DFT results

an O vacancy near the interface of SiO2 on Si0.5Ge0.5(001) strained to Si, 0.7 Å into the amorphous SiO2 from interface 2, at a site bonded to 2 Si / HISS (remark: one site in one model; one charge is only metastable; includes a wider rearrangement of the stack; the carrier is trapped on other atoms nearby; not converged with the cell's size; the same calculation in HSE06 missed its lab check) / transition level above valence band of Si0.5Ge0.5 (0/-2): 1.95 eV / transition level above valence band of Si0.5Ge0.5 (-1/-2): 1.29 eV